DFT results

DFT-r2SCAN predicts that Mo_Ni at the NiAl(110)/α-quartz SiO2(0001) coincidence interface with O-terminated SiO2 (most stable site, one solute atom per 1.74 nm², matched at 15:8 surface cells, rotated by 30°, SiO2 strained by 2.9% and 0.8%) (remark: an idealized interface, with no sites tried inside the SiO2; the partner has distorted) has a d_min(Mo-O) at the Mo solute of 2.14 angstrom, a d_min(Mo-Ni) at the Mo solute of 2.40 angstrom, a d_min(Mo-Al) at the Mo solute of 2.55 angstrom, a Mo solute charge from Bader analysis of -0.64 e, a Hirshfeld-partitioned magnetic moment of solute Mo of 0.39 μ_B and a Voronoi cell volume of the Mo solute of 13.5 Å3.